Simulation summary

hexagonal Gd6CoTe2 [#189] was studied in r2SCAN meta-GGA, where its volume equals 27.5 Å³/atom.

Within rev-vdW-DF2, orthorhombic AsCl5 [#59] is found to have a net magnetic moment of 0.00 μB/atom.